Calculations on bis(ethylcyclopentadienyl)ruthenium adsorbed on a full inhibitor layer of 1,3-dimethylimidazol-2-ylidene (bound by IMe + H* → C5H9N2*; 0.7 per nm²) on methylated amorphous SiO2 with 2.8 × 10¹⁴ Si-CH3/cm² and 1.4 × 10¹⁴ OH/cm² (SiOCH model) (in-plane cell area 1.45 nm²) with ωB97M-V//r2SCAN+rVV10 (remark: not checked against measurements; one patch of a glass that a learned potential made; the slab may have a lower form) yield a molecular adsorption energy (negative if bound) of -0.98 eV. Calculations on tetrakis(ethylmethylamido)hafnium adsorbed on a full inhibitor layer of trimethoxy(propyl)silane (bound by Si(nPr)(OMe)3 + H* → SiC5H13O2* + CH4O; 2.5 per nm²), less one molecule per cell, on amorphous HfO2 with 6.7 OH per 100 Å² of surface (in-plane cell area 1.19 nm²) with HSE06-D3(BJ)//r2SCAN+rVV10 (remark: not checked against measurements; crowded by its periodic images; one patch of a glass that a learned potential made) yield a molecular adsorption energy (negative if bound) of -1.08 eV. Calculations on tetrakis(dimethylamido)hafnium adsorbed on a full inhibitor layer of methanesulfonic acid (bound by MeSO3H → CH3SO3* + ½ H2; 5.7 per nm²), less one molecule per cell, on clean (0001) surface of ruthenium (in-plane cell area 1.57 nm²) with r2SCAN+rVV10 (remark: not checked against measurements; the inhibitors move aside, over an unknown barrier) yield a molecular adsorption energy (negative if bound) of -1.37 eV. With rev-vdW-DF2//r2SCAN+rVV10, we obtain for dicarbonyl(methylcyclopentadienyl)(nitrosyl)molybdenum adsorbed on a full inhibitor layer of acetylacetone (enol) (bound by Hacac → C5H7O2* + ½ H2; 3.4 per nm²), less one molecule per cell, on clean (100) surface of TiN (in-plane cell area 1.78 nm²) (remark: not checked against measurements; it binds more strongly between the inhibitors) a molecular adsorption energy (negative if bound) of -0.45 eV. With r2SCAN+rVV10, we obtain for (1-ethyl-1,4-cyclohexadiene)(ethylbenzene)ruthenium adsorbed on a-Si3N4 slab terminated by NH2 (4.3 nm⁻²) and NH (4.3 nm⁻²) (in-plane cell area 1.16 nm²) (remark: not checked against measurements; crowded by its periodic images; one patch of a glass that a learned potential made; the slab has a lower form) a molecular adsorption energy (negative if bound) of -1.01 eV. With optB88-vdW//r2SCAN+rVV10, we obtain for SiH3(NSi2H6) adsorbed on a full inhibitor layer of (dimethylamino)trimethylsilane (bound by SiMe3(NMe2) → SiC5H14N* + ½ H2; 2.0 per nm²), less one molecule per cell, on bare W(110) (1.48 nm² cell) (remark: not checked against measurements) a molecular adsorption energy (negative if bound) of -5.45 eV. With optB88-vdW//r2SCAN+rVV10, we obtain for N,N-dimethylaniline adsorbed on amorphous Al2O3 with 7.2 OH per nm² (1.11 nm² cell) (remark: not checked against measurements; one patch of a glass that a learned potential made; the slab has a lower form) a molecular adsorption energy (negative if bound) of -1.54 eV. With r2SCAN+rVV10, we obtain for chlorotrimethylsilane adsorbed on clean (111) surface of copper (in-plane cell area 0.88 nm²) a molecular adsorption energy (negative if bound) of -0.57 eV.